DFT-r2SCAN run on HfTiCu (I4mm) finished: average atomic basin volume of hafnium from Bader analysis = 19.4 Å^3, average atomic basin volume of titanium from Bader analysis = 12.6 Å^3, average atomic basin volume of copper from Bader analysis = 18.5 Å^3
r²SCAN+rVV10 run on C14H16N2O6Zn (P21/c) finished: electron occupation of the 2p subshell per nitrogen atom = 3.6, band center ε_2p − E_VBM of occupied N states = -4.19 eV, electron occupation of the 1s subshell per hydrogen atom = 0.6, band center ε_1s − E_VBM of occupied H states = -5.83 eV, electron occupation of the 3d subshell per zinc atom = 10, band center ε_3d − E_VBM of occupied Zn states = -3.95 eV
DFT-HSE06 run on InSbCl6 (P3) finished: computed Eg (direct) = 3.92 eV, computed band gap including spin-orbit coupling = 3.66 eV, computed minimum direct band gap with spin-orbit coupling = 3.75 eV
DFT-r2SCAN run on Ga2Pd3La (P6/mmm) finished: Fermi-level density of states = 0.46 per eV per atom